Calculated properties

Fe-Ni compound Fe4Ni (Fmmm) / DFT (PBEsol) / electronic density of states near the Fermi level (within about 0.2 eV) 1.087 states/eV per atom / spin polarisation of the electronic states near the Fermi level 10.69 % / largest on-site spin moment 2.319 Bohr magnetons
Mg-Cu-Zn compound Mg2Cu3Zn (R-3m) / DFT (PBE) / electronic density of states near the Fermi level (within about 0.2 eV) 0.403 states/eV per atom